Simulation summary

With GGA-PBEsol, we obtain for GaAlN2 [P3m1] (+2% [0001] uniaxial strain) a lattice constant a of 3.135 Å, a lattice constant c of 15.58 Å, a density of 4.684 g/cm³, a mean distance to the nearest neighbour of 1.920 Å, a shortest distance from N to its first shell of neighbours of 1.909 Å and a longest distance from N to its first shell of neighbours of 1.982 Å.

Calculations on CdZnO2 [P4/mmm] with GGA-PBE yield a lattice constant a of 3.241 Å, a lattice constant c of 4.567 Å, a density of 7.260 g/cm³, a mean distance to the nearest neighbour of 2.284 Å and a shortest distance from Cd to another atom of 2.284 Å.

With GGA-PBE, we obtain for HfTaNbN3 [Imm2] (+3.6% [001] uniaxial strain) a lattice constant a of 3.091 Å, a lattice constant b of 4.402 Å, a lattice constant c of 9.986 Å, a density of 12.08 g/cm³, a mean distance to the nearest neighbour of 2.201 Å and a shortest distance from N to its first shell of neighbours of 2.179 Å.

In the lab, unstrained BiTeCl (P63mc) shows a = 4.241 Å. With r2SCAN+D3(BJ), we obtain for BiTeCl [P63mc] (+1.5% [0001] uniaxial strain) a lattice constant a of 4.252 Å, a lattice constant c of 12.83 Å, a density of 6.154 g/cm³, a mean distance to the nearest neighbour of 2.987 Å, a shortest distance from Bi to its first shell of neighbours of 2.974 Å and a longest distance from Bi to its first shell of neighbours of 3.014 Å.

Calculations on MgCuZn [Imma] (+0.8% biaxial strain in the (001) plane) with GGA-PBEsol yield a lattice constant a of 5.034 Å, a lattice constant b of 5.080 Å, a lattice constant c of 6.981 Å, a density of 5.701 g/cm³, a mean distance to the nearest neighbour of 2.628 Å and a shortest distance from Mg to its first shell of neighbours of 2.887 Å.

With r²SCAN, we obtain for ZnCd5Te6 [P31m] a lattice constant a of 7.927 Å, a lattice constant c of 7.511 Å, a density of 5.659 g/cm³ and a mean distance to the nearest neighbour of 2.760 Å.

With r²SCAN, we obtain for Ge3Sn [P21/m] (ε_biax = -0.8% in the (001) plane) a lattice constant a of 6.823 Å, a lattice constant b of 4.101 Å, a lattice constant c of 7.286 Å, a density of 5.483 g/cm³, a mean distance to the nearest neighbour of 2.513 Å and a shortest distance from Sn to its first shell of neighbours of 2.581 Å.

With GGA-PBE, we obtain for ZrTa2VN4 [Cmmm] (at 3 GPa) a lattice constant a of 6.160 Å, a lattice constant b of 8.743 Å, a lattice constant c of 3.120 Å, a density of 11.07 g/cm³, a mean distance to the nearest neighbour of 2.155 Å and a mean distance from the V site to its 6 nearest neighbours of 2.126 Å.

Calculations on TaNbCN [P3m1] with GGA-PBEsol yield a lattice constant a of 3.010 Å, a lattice constant c of 5.447 Å, a density of 11.65 g/cm³, a mean distance to the nearest neighbour of 2.198 Å, a shortest distance from Nb to its first shell of neighbours of 2.192 Å and a longest distance from Nb to its first shell of neighbours of 2.229 Å.

With GGA-PBE, we obtain for CuGaSeTe [Cc] a lattice constant a of 8.329 Å, a lattice constant b of 8.330 Å, a lattice constant c of 7.157 Å, a density of 5.551 g/cm³, a mean distance to the nearest neighbour of 2.493 Å and a β of the conventional cell of 125.0 °.

Calculations on Pb2SeTe [R-3m] (at 1 GPa) with GGA-PBEsol yield a lattice constant a of 4.402 Å, a lattice constant c of 21.54 Å, a density of 8.559 g/cm³, a mean distance to the nearest neighbour of 3.078 Å, a shortest distance from Pb to its first shell of neighbours of 3.044 Å and a longest distance from Pb to its first shell of neighbours of 3.182 Å.

Calculations on Li6SiWTe8 [P-42m] with GGA-PBE yield a lattice constant a of 6.671 Å, a lattice constant c of 13.13 Å, a density of 3.623 g/cm³, a mean distance to the nearest neighbour of 2.633 Å, a shortest distance from Te to its first shell of neighbours of 2.552 Å and a longest distance from Te to its first shell of neighbours of 2.862 Å.